DFT results

According to DFT-r2SCAN, Hf2MoIn [P4/mmm] has a ρλ figure of merit for basal-plane transport of 15.16 10⁻¹⁶ Ω m² and a ρλ figure of merit for c-axis transport of 19.36 10⁻¹⁶ Ω m².

At the DFT-PBEsol level, RuIr₇ [#187] shows a compression modulus of 384 GPa.

At the DFT-PBEsol level, AuNa₂H₅ [#107] shows an electron band mass of 0.45 mₑ.

At the DFT-HSE06 level, ordered CdS₀.₅Se₀.₅ [#115] (+1.5% biaxial strain in the (110) plane) shows a theoretical direct band gap of 1.658 eV.

According to rigid-ion Morse (force field), SnNi₂O₄ [#227] (remark: not the ground state) has a Voigt-Reuss-Hill Poisson ratio ν_VRH of 0.358, a polycrystalline longitudinal elastic wave velocity vl of 6.046 km/s, a polycrystalline transverse sound velocity of 2.845 km/s and a Debye temperature derived from elastic moduli of 424.5 K.

According to r2SCAN0, BeK₂Rb₂AsP [#160] has a theoretical direct band gap of 2.417 eV.

According to DFT-HSE06, ZnPd₄La [#65] (-1.5% biaxial strain in the (100) plane) has a theoretical bandgap energy of 0.0 eV.

According to rVV10, GeSb₄STe₆ [#164] has a volume of 32 Å³/atom.